First-principles data

N2 on Rh(100); detailed balance with unit sticking on optB88-vdW//rev-vdW-DF2 (remark: the same calculation in rev-vdW-DF2 missed its lab check on binding energies); log10 of the desorption rate constant in s⁻¹ (200 °C): 10.1; log10 of the desorption rate constant in s⁻¹ (300 °C): 11.2; log10 of the desorption rate constant in s⁻¹ (400 °C): 12.0
the reaction WF6* + AlH3* → WF5* + AlH3F* on W(110); harmonic transition-state theory on RPBE//rev-vdW-DF2 (remark: the path may rise further; only an estimate, as no saddle converged); log10 of the backward rate constant in s⁻¹ (300 °C, per site at unit coverages): -11.6